Computed values

[PBEsol] GeO2 (P63/mmc) (remark: doubtful): mean nearest-neighbor separation = 1.719 angstrom, a-axis lattice constant = 5.614 angstrom, length of lattice vector c = 9.164 angstrom, average distance d_avg from Ge to the 4 nearest atoms = 1.719 angstrom
[PBEsol] HfZrSn2Se8, two-dimensional structure: mean nearest-neighbor separation = 2.675 angstrom, thickness between the outermost atoms = 3.178 angstrom, a-axis lattice constant = 7.469 angstrom, b = 13.25 angstrom, average distance d_avg from Zr to the 6 nearest atoms = 2.689 angstrom, average distance d_avg from Hf to the 6 nearest atoms = 2.672 angstrom
[r2SCAN] (110) LaIrP surface (I41md), slab thickness = 8.7 Å: mean nearest-neighbor separation = 2.541 angstrom, film thickness measured between the outermost atomic centers = 7.149 angstrom, shortest interatomic distance = 2.256 angstrom
[PBE] (110) ZrTi2N3 surface (I4/mmm), slab thickness = 6.6 Å: mean nearest-neighbor separation = 2.083 angstrom, film thickness measured between the outermost atomic centers = 4.665 angstrom, shortest interatomic distance = 1.994 angstrom
[r2SCAN] (11-20) ZnCd2Se2Te surface (P3m1), slab thickness = 4.4 Å: mean nearest-neighbor separation = 2.517 angstrom, film thickness measured between the outermost atomic centers = 2.623 angstrom, shortest interatomic distance = 2.394 angstrom
[LDA] hafnium titanate (HfTiO4) (Pc), (010) face, slab thickness = 14.7 Å: mean nearest-neighbor separation = 1.905 angstrom, film thickness measured between the outermost atomic centers = 14.18 angstrom, shortest interatomic distance = 1.801 angstrom
[PBE] (100) TaNbP2 surface (Imm2), slab thickness = 8.3 Å: mean nearest-neighbor separation = 2.477 angstrom, film thickness measured between the outermost atomic centers = 6.692 angstrom, shortest interatomic distance = 2.385 angstrom
[PBEsol] (0001) Zr3CN surface (R-3), slab thickness = 15.8 Å: mean nearest-neighbor separation = 2.212 angstrom, film thickness measured between the outermost atomic centers = 14.25 angstrom, shortest interatomic distance = 2.084 angstrom
[PBE] (11-20) CdHgSTe surface (R3m), slab thickness = 8.9 Å: mean nearest-neighbor separation = 2.583 angstrom, film thickness measured between the outermost atomic centers = 7.602 angstrom, shortest interatomic distance = 2.492 angstrom
[PBEsol] (11-20) MoRu surface (P-6m2), slab thickness = 8.2 Å: mean nearest-neighbor separation = 2.567 angstrom, film thickness measured between the outermost atomic centers = 6.583 angstrom, shortest interatomic distance = 2.531 angstrom
[PBE] tetrataenite (NiFe), (110) face, slab thickness = 5.3 Å: mean nearest-neighbor separation = 2.485 angstrom, film thickness measured between the outermost atomic centers = 3.521 angstrom, shortest interatomic distance = 2.475 angstrom
[PBEsol] (11-20) ReRu surface (R-3m), slab thickness = 8.1 Å: mean nearest-neighbor separation = 2.544 angstrom, film thickness measured between the outermost atomic centers = 6.477 angstrom, shortest interatomic distance = 2.500 angstrom
[PBEsol] AuIn, (110)-oriented slab, ≈8 Å thick, Au → Ni substitution at the outermost Au sites: mean nearest-neighbor separation = 2.754 angstrom, thickness between the outermost atoms = 5.098 angstrom, substituent–host nearest-neighbor distance in the film = 2.587 angstrom
[PBEsol] CdZnS2 (P3m1), (11-20) surface, 7.9 Å film: mean nearest-neighbor separation = 2.347 angstrom, film thickness measured between the outermost atomic centers = 6.642 angstrom, shortest interatomic distance = 2.234 angstrom
[PBE] (010) Ti2SiTe6 surface (C2/m), slab thickness = 3.6 Å: mean nearest-neighbor separation = 2.590 angstrom, film thickness measured between the outermost atomic centers = 2.869 angstrom, shortest interatomic distance = 2.547 angstrom
[PBE] (11-20) In2GaAlP4 surface (P3m1), slab thickness = 6.1 Å: mean nearest-neighbor separation = 2.425 angstrom, film thickness measured between the outermost atomic centers = 4.695 angstrom, shortest interatomic distance = 2.317 angstrom